the HgS4Zn3(11-20) surface in P3m1, #156 (5.8 Å thick film) was studied in PBE+D3(BJ) (remark: doubtful: it includes the strain energy of another functional's geometry), where its specific surface energy equals 0.53 J m⁻².
Within PBEsol+D3(BJ), the (0001) surface of Na in P63/mmc (15.5 Å film) is found to have a specific surface energy of 0.36 J m⁻². As measured, Na (bcc, Im-3m) has a mean surface energy of 0.273 J/m² (polycrystal, ultrasonic measurement).
the Pb2SeTe(11-20) surface in R-3m, #166 (4.4 Å thick film) was studied in PBE (remark: doubtful: it includes the strain energy of another functional's geometry), where its specific surface energy equals 0.17 J m⁻².
the orthorhombic LaO3Sc(001) surface (5.6 Å thick film) was studied in PET-OMat-S+D3(BJ) (machine-learned potential), where its specific surface energy equals 1.41 J m⁻².
the FePd(11-20) surface in P-6m2, #187 (5.4 Å thick film) was studied in MACE-MPA-0 (machine-learned potential), where its specific surface energy equals 1.63 J m⁻².
The (001) surface of K in Im-3m (10.4 Å film) was studied in r2SCAN+rVV10 (remark: doubtful: it includes the strain energy of another functional's geometry), where its specific surface energy equals 0.14 J m⁻². Experimentally, K (bcc, Im-3m) has a mean surface energy of 0.149 J/m².
the half-Heusler MnNiSb(110) surface (4.1 Å thick film) was studied in PBEsol, where its specific surface energy equals 1.42 J m⁻².
the CTa2(001) surface in Fd-3m, #227 (4.4 Å thick film) was studied in optB88-vdW (remark: doubtful: it includes the strain energy of another functional's geometry), where its specific surface energy equals 2.58 J m⁻².
the theta-Al2Cu(101) surface (3.8 Å thick film) was studied in PET-MAD-S 1.6 (machine-learned potential), where its specific surface energy equals 1.25 J m⁻².
Within PBEsol, the (11-20) surface of Cd3Zn2S3Se2 in R3m (6.1 Å film) is found to have a specific surface energy of 0.44 J m⁻².
The (010) surface of BaAg2SnS4 in I222 (7.1 Å film) was studied in SevenNet-0 (machine-learned potential), where its specific surface energy equals 0.17 J m⁻².
the omega-Zr(0001) surface (11.5 Å thick film) was studied in PET-MAD-S 1.6 (machine-learned potential), where its specific surface energy equals 2.29 J m⁻². In experiments on Zr (α (hcp), P63/mmc), the mean surface energy is 1.9 J/m².
The (11-20) surface of GaAlAsBi in R3m (4.3 Å film) was studied in PET-OMAD-S (machine-learned potential), where its specific surface energy equals 0.39 J m⁻².
Within SevenNet-l3i5 (machine-learned potential), the AlAs2B(11-20) surface in R3m, #160 (13.0 Å thick film) is found to have a specific surface energy of 0.36 J m⁻².
The (010) surface of Ge2STe in Cm (11.9 Å film) was studied in PBEsol, where its specific surface energy equals 0.32 J m⁻².
the α-MoSi2(001) surface in I4/mmm, #139 (11.7 Å thick film) was studied in PET-OMAD-S (machine-learned potential), where its specific surface energy equals 2.39 J m⁻².
the C3HfNbTa(010) surface in Imm2, #44 (9.0 Å thick film) was studied in PBEsol, where its specific surface energy equals 1.75 J m⁻².
the CoCuGe2(100) surface in Pmn2_1, #31 (3.5 Å thick film) was studied in PET-OMat-S (machine-learned potential), where its specific surface energy equals 1.06 J m⁻².
the CdP2Sn chalcopyrite(110) surface (8.3 Å thick film) was studied in r2SCAN, where its specific surface energy equals 0.70 J m⁻².
Within MACE-MPA-0 (machine-learned potential), the (001) surface of Mg4Zn3O7 in C2/m (13.4 Å film) is found to have a specific surface energy of 1.10 J m⁻².
Within PBE, the CoPd(11-20) surface in P-6m2, #187 (6.6 Å thick film) (remark: doubtful: it includes the strain energy of another functional's geometry) is found to have a specific surface energy of 1.91 J m⁻².
The (100) surface of Mg4CdS5 in I-4m2 (4.0 Å film) was studied in PET-OMAD-S+D3(BJ) (machine-learned potential), where its specific surface energy equals 0.71 J m⁻².
Within r2SCAN, the beta-N4Si3(0001) surface in P6_3/m, #176 (7.3 Å thick film) (remark: doubtful: it includes the strain energy of another functional's geometry) is found to have a specific surface energy of 3.03 J m⁻². Measurements on N4Si3 (phase not stated) find a mean surface energy of 1.8 J/m² (clean powder).
the epsilon-Fe(11-20) surface (3.6 Å thick film) was studied in EAM (force field), where its specific surface energy equals 1.72 J m⁻². In experiments on Fe (Im-3m), the mean surface energy is 1.95 J/m² (in ultra high vacuum or helium).
Within PBE, the LaNiSi(100) surface in I4_1md, #109 (10.5 Å thick film) is found to have a specific surface energy of 1.27 J m⁻².
the InN5Sc4(100) surface in C2/m, #12 (18.4 Å thick film) was studied in LDA (remark: doubtful: it includes the strain energy of another functional's geometry), where its specific surface energy equals 3.60 J m⁻².
the KNi2Se2(100) surface in I4/mmm, #139 (5.8 Å thick film) was studied in WC, where its specific surface energy equals 0.58 J m⁻².
the AsIn2P(11-20) surface in R3m, #160 (10.6 Å thick film) was studied in PET-OMAD-S+D3(BJ) (machine-learned potential), where its specific surface energy equals 0.85 J m⁻².
the marcasite-type OsP2(010) surface (5.9 Å thick film) was studied in PBE (remark: doubtful: it includes the strain energy of another functional's geometry), where its specific surface energy equals 1.83 J m⁻².
the AlBNP(11-20) surface in P3m1, #156 (7.9 Å thick film) was studied in PBE, where its specific surface energy equals 1.23 J m⁻².
Within LDA, the O4SiSn(100) surface in P-42_1m, #113 (6.7 Å thick film) (remark: doubtful: it includes the strain energy of another functional's geometry) is found to have a specific surface energy of 1.49 J m⁻².
Within EAM (force field), the AgAl(11-20) surface in P-6m2, #187 (4.4 Å thick film) is found to have a specific surface energy of 1.18 J m⁻².